[DFT-r2SCAN] hexagonal WAl5 (P6_322, No. 182), point defect As_Al (site 3 of 3), 10% As: unit-cell parameter a = 4.888 Å, c = 8.820 Å, mean distance between the dopant and its 12 nearest neighbours = 2.793 Å, relative change in volume per atom = 0.729 %